Simulation summary

crystal	symmetry	system	theory	result
calcium squarate (CaC4O4)	I41/amd	uniaxial [100] strain of -1.6%	HSE06	computed smallest direct gap 5.542 eV; energy relative to the unstrained cell 1.470 meV/atom; uniaxial stress, positive in tension -1.954 GPa
Si2CSn	Pmm2	under 1.5 GPa pressure	r2SCAN	lattice constant b 4.541 Å; density 4.610 g/cm³; mean distance to the nearest neighbour 2.197 Å; longest distance from C to its first shell of neighbours 2.271 Å
YIn2BiTe4	P2/m	-	r2SCAN	mean distance from the Y site to its 6 nearest neighbours 3.113 Å
dicobalt nitride (Co2N)	P42/mnm	-	PBEsol	reflectance at 589 nm 61.58 %; refractive index at 589 nm 3.630
Ti3PbO	Pm-3m	-	TM	density of states within about 0.2 eV of the Fermi level 1.009 states/eV per atom; spin polarisation near the Fermi level -15.85 %; largest spin moment on one atom 0.622 μB
Mn2RhN	P-6m2	-	SevenNet-0 (machine-learned potential)	elastic constant C44 50.71 GPa; Poisson's ratio (Hill average) 0.414; longitudinal speed of sound in a polycrystal 6.685 km/s; transverse speed of sound in a polycrystal 2.558 km/s; elastic Debye temperature 388.9 K
Y2Pt3PdAl2	P3m1	uniaxial [0001] strain of -0.5%	vdW-DF2	computed band gap 0.0 eV
MgTaPtAu	P4mm	-	r2SCAN	lattice constant a 2.908 Å; lattice constant c 7.850 Å; density 14.94 g/cm³; mean distance to the nearest neighbour 2.812 Å